{"compound": "GaMn₂TiC₂", "space_group": "P6₃/mmc, #194", "method": "PBEsol", "largest spin polarisation along any direction of a current that phonons alone scatter [%]": 0.00, "size of the mean spin polarisation of a current that phonons alone scatter [%]": 0.00, "phonon-limited resistivity at 300 K along the best direction [μΩ cm]": 26.09}
{"compound": "LaMn2Ge2", "space_group": "I4/mmm", "method": "PBEsol", "largest spin polarisation along any direction of a current that phonons alone scatter [%]": 0.00, "size of the mean spin polarisation of a current that phonons alone scatter [%]": 0.00, "phonon-limited resistivity at 300 K along the best direction [μΩ cm]": 177.62}
{"compound": "Al₈Fe₄Ce", "space_group": "I4/mmm, #139", "method": "PBEsol", "largest spin polarisation along any direction of a current that phonons alone scatter [%]": 22, "size of the mean spin polarisation of a current that phonons alone scatter [%]": 0.00, "phonon-limited resistivity at 300 K along the best direction [μΩ cm]": 30.98}
{"compound": "PuGe₃", "space_group": "Pm-3m, #221", "method": "PBEsol", "largest spin polarisation along any direction of a current that phonons alone scatter [%]": 0.00, "size of the mean spin polarisation of a current that phonons alone scatter [%]": 0.00, "phonon-limited resistivity at 300 K along the best direction [μΩ cm]": 58.72}